Computed values

ReTa3Se8 in Imm2, neutral Re-on-Ta antisite (site 2 of 2), supercell size: 24 atoms | rVV10 (remark: doubtful: the average over energy may be far from the value at the Fermi level itself, and can even change the other way) | N(E) within ~0.4 eV of EF 0.201 states/eV per atom
GaPd7As2Te2 in I4/mmm | DFT-HSE06 | N(E) within ~0.4 eV of EF 0.255 states/eV per atom
CuSrO2 in Cmcm, Mn at the Cu position, 1 out of 8 | DFT-PBEsol | N(E) within ~0.4 eV of EF 0.215 states/eV per atom | maximum spin magnetic moment on a single atom 3.082 μ_B
ScCu4Sn in F-43m, Co substituting for Cu, 1 in 16 | DFT-PBEsol | N(E) within ~0.4 eV of EF 0.482 states/eV per atom
InAgAuPd in P42/mmc | DFT-r2SCAN | N(E) within ~0.4 eV of EF 0.347 states/eV per atom
GaZn2Ir2 in P4/mbm, Sn at the Zn position, 1 out of 12 | DFT-r2SCAN | N(E) within ~0.4 eV of EF 0.291 states/eV per atom
ZrSbSe in C2/m, Pb at the Sb position, 1 out of 10 | DFT-r2SCAN | N(E) within ~0.4 eV of EF 0.213 states/eV per atom
Sc3GeTe2 in C2/c, Sb at the Ge position, 1 out of 6 | DFT-HSE06 | N(E) within ~0.4 eV of EF 0.350 states/eV per atom
NiCu3Te4 in P-43m, P at the Te position, 1 out of 16 | DFT-HSE06 (remark: doubtful: the cells may differ in a second way, such as a distortion that only some of them made, so their differences needn't come from the stated change) | N(E) within ~0.4 eV of EF 0.406 states/eV per atom
Zn6Pt3Ba2 in P31m, neutral H interstitial, supercell size: 33 atoms | DFT (LDA) | N(E) within ~0.4 eV of EF 0.362 states/eV per atom
tin(II) sulfide (SnS) in Amm2, Al at the Sn position (4-fold site), Al doping level: 8.33% | DFT-r2SCAN | N(E) within ~0.4 eV of EF 0.165 states/eV per atom
V2Nb3TaC3 in P3m1, neutral Nb-on-Ta antisite, supercell size: 36 atoms | r2SCAN+SOC | N(E) within ~0.4 eV of EF 0.459 states/eV per atom